Calculations on β-indium(II) selenide with DFT (LDA) yield a mean electron effective mass of 0.06 m_e. Experimentally, InSe (phase not stated) has an electron mass of 0.143 m_e. With DFT-PBEsol, we obtain for Al2Ga2InP3Sb2 [C2] a mean electron effective mass of 0.11 m_e. Calculations on AlCrGa2O6 [R3] with OFR2 yield a mean electron effective mass of 0.39 m_e. With DFT (r2SCAN), we obtain for YTaO4 [Pmn21] (remark: doubtful) a mean electron effective mass of 3.34 m_e. Calculations on In2SiS2Se [P-1] with r2SCAN+rVV10 (remark: doubtful) yield a mean electron effective mass of 0.42 m_e. With HISS, we obtain for TlInF3 [C2/m] a mean electron effective mass of 0.48 m_e. With DFT-PBEsol, we obtain for cadmium metastannate [P21/m] a mean electron effective mass of 0.19 m_e. Calculations on Pb4Cd2Te3Se3 [C2] with hybrid DFT (HSE06) yield a mean electron effective mass of 0.17 m_e.